[DFT-r2SCAN] tetragonal ordered Ba₀.₅Sr₀.₅Ru₂As₂ in #123, (0 0 1) face: surface energy per unit area = 0.68 J m-2
[r2SCAN+rVV10] rhombohedral zirconium monoboride in #166, (0001) face: surface energy per unit area = 1.97 J m-2
[r2SCAN+rVV10] tetragonal Pt₂NiAl in #139, (3 1 2) face: surface energy per unit area = 2.48 J m-2
[DFT-r2SCAN] rhombohedral CaPd₉Hg₂ in #166, (02-21) face: surface energy per unit area = 1.13 J m-2